First-principles data

Formula  Space group  Theory  Result
Zr3Zn3Ga2  Cmcm  r²SCAN  plasma energy ħω_p 2.74 eV; rms electron group velocity at E_F 3.05 ×10⁵ m/s; electrical resistivity times electron MFP 22.0 ×10⁻¹⁶ Ω m²; lowest plasma frequency ω_p 2.65 eV; maximum plasma frequency 2.80 eV; resistivity × MFP along the best axis 21.1 ×10⁻¹⁶ Ω m²
ZrPd6Zn5  Cmmm  r²SCAN  hyperbolic spectral bandwidth Δ(ħω) 0.00 eV; average interband ε₂ between 800 and 2500 nm 30
SrAuSn4  Cmcm  r²SCAN  lightness (L*) 85; CIELAB red-green coordinate a* -2; b* 1; CIELAB chroma C* 2
SrUCl6  R-3  HSE  calculated band gap 3.3 eV
AcCrO4Br  C2/m  r²SCAN  formation energy -2.5 eV/atom
Na2YTiS4  P2/m  r²SCAN  principal EFG component V_zz at the Y site 1.58 ×10²¹ V/m²; η_Q(Y) 0.94; principal EFG component V_zz at the Ti site -6.89 ×10²¹ V/m²; η_Q(Ti) 0.79; Ti NQCC (absolute value) 41.2 MHz; highest pure quadrupole resonance frequency of titanium 8.23 MHz
Sc2Zn3Ge3  Pmmm  r²SCAN  first-neighbor distance r(Zn–Zn) 2.76 angstrom; minimum scandium–germanium bond distance d_min 2.78 angstrom; minimum zinc–germanium bond distance d_min 2.81 angstrom
KNb3O6(SeO3)2  Pbcm  r2SCAN shifted to the HSE06 gap  refractive index extrapolated to infinite wavelength 2.04; electronic dielectric constant 4.18; index of refraction n for 589 nm light 2.11; Δn(λ → ∞) 0.099; Δn(589 nm) 0.112; Abbe number 24